First-principles data

third intermediate in the aqueous cleavage of the In-O bond of In(OH)2(H2O)-OSi(OH)3 (a cluster model of a silicate of In) by H2O2 (keeping its O-O bond), 3 further explicit waters, etchant at 1 mol/L, a path on which the metal first binds the new group; at this point: with the bond whole and a new group other than water on the metal by B3LYP-D4/C-PCM → In-O bond distance (bond to the leaving group) 2.362 Å
the third transition state in the aqueous cleavage of the In-O bond of In(OH)2(H2O)-OGa(OH)2(H2O) (a cluster model of an oxide of In, Ga, Zn or Sn, such as IGZO or ITO) by H2O2 (keeping its O-O bond), 3 further explicit waters, etchant at 1 mol/L, a path on which the metal first binds the new group; at this point: In-O breaks by B3LYP-D4/C-PCM → In-O bond distance (bond to the leaving group) 2.853 Å, imaginary frequency (absolute value) 70 cm-1